Task: estimate the r2SCAN result for Ti2B2C [Cmcm].
Answer: E_f -0.87 eV per atom

Task: estimate the r2SCAN result for BeSi₂C₂ [R3m].
Answer: calculated density 2.55 g/cm3, energy above the convex hull of competing phases 343 meV/atom and atomization energy per atom 5.60 eV per atom

Task: estimate the r2SCAN result for CmFeB [P4/nmm].
Answer: calculated density 10.77 g/cm3, energy above the convex hull of competing phases 69 meV/atom, atomization energy per atom 5.09 eV per atom and density of states at the Fermi level 0.68 per eV per atom

Task: estimate the anisotropic Eliashberg theory in PBEsol result for Nb2Ge [I4/mcm].
Answer: T_c (aniso. Eliashberg) 4.6 K
In experiments on Nb2Ge (phase not stated), the superconducting temperature is 1.9 K.